compound	system	functional	remark	result
aluminum contact on silicon, Al(001) on Si(001), with interstitial hydrogen at the interface	1.69×10¹⁴ per cm²	DFT-HSE06	an idealized interface; the same calculation in r2SCAN failed its lab check	change in electron barrier height upon doping 0.00 eV
F as an interstitial at the interface of In0.5Al0.5As on In0.5Ga0.5As(001)	1.44×10¹⁴ per cm²	DFT-r2SCAN	-	interstitial energy in the In0.5Ga0.5As interior with respect to the main interface site 0.68 eV; ΔE (main interface site → interfacial interstitial site) 0.00 eV; interstitial energy in the In0.5Al0.5As interior with respect to the main interface site 0.06 eV